DFT results

Calculations on a Sr₆Pt₂Au(11-20) slab (space group No. 162) (3.7-Å-thick slab) with SOGGA yield a density of states within about 0.2 eV of the Fermi energy of 0.657 states/eV per atom.